Computed values

Q: What does DFT-r2SCAN give for Rb$_2$KCuF$_6$ [#87]?
A: The cell volume per atom is 16.8 Å3/atom.

Task: estimate the DFT-r2SCAN result for HfFeGe$_2$ [#55].
Answer: Fe–Ge nearest-neighbor distance 2.43 Å, first-neighbor distance r(Ge–Ge) 2.50 Å and Hf–Ge nearest-neighbor distance 2.73 Å

Q: What does r2SCAN shifted to the HSE06 gap give for LaPd$_2$F$_8$ [#12]?
A: The refractive index n for 589 nm light polarised nearly normal to the b–c plane is 1.80, the refractive index at 589 nm for light polarized along b is 1.82 and the refractive index at 7° from [001] at a wavelength of 589 nm is 2.16.

Q: What does DFT-r2SCAN give for TiCoNiRh [#47]?
A: The 3d-projected electron count per Ti site in the occupied bands is 2.9, the normalized first moment of the occupied Ti 3d projected density of states about E$_F$ is -2.53 eV, the 3d-projected electron count per Co site in the occupied bands is 7.7, the normalized first moment of the occupied Co 3d projected density of states about E$_F$ is -2.41 eV, the 3d-projected electron count per Ni site in the occupied bands is 8.8 and the normalized first moment of the occupied Ni 3d projected density of states about E$_F$ is -1.94 eV.

Task: estimate the DFT-r2SCAN result for Ba$_8$Y$_4$CuW$_3$O$_{24}$ [#139].
Answer: DOS effective mass m$_d$* of the conduction band 1.6 mₑ, conduction-band effective DOS at 300 K 5e+19 cm^-3, energy difference from the first conduction band to the next with the same spin 0.15 eV, hole effective mass m$_h$* 12 mₑ, m$_{dh}$* 6.7 mₑ and effective DOS N$_v$ (T = 300 K) 4.3e+20 cm^-3

Q: What does DFT-r2SCAN give for Sc$_2$Ag$_4$In [#166]?
A: The 5p-projected electron count per In site in the occupied bands is 2.9 and the normalized first moment of the occupied In 5p projected density of states about E$_F$ is -2.40 eV.

Task: estimate the DFT-r2SCAN result for PaPu2Zn6 [R-3m].
Answer: worst-axis resistivity scaling figure of merit ρ$_0$ × λ 36.0 ×10⁻¹⁶ Ω m² and spin polarization of the current -35 %

Q: What does DFT-r2SCAN give for SnTaS2 [P63/mmc]?
A: The plasma frequency ω$_p$ is 4.34 eV, the v$_F$,rms is 8.27 ×10⁵ m/s, the ρ$_{0λ}$ product is 25.3 ×10⁻¹⁶ Ω m², the smallest principal plasma frequency is 2.54 eV, the largest principal value of ω$_p$ is 5.00 eV and the ρ × λ (best axis) is 19.3 ×10⁻¹⁶ Ω m².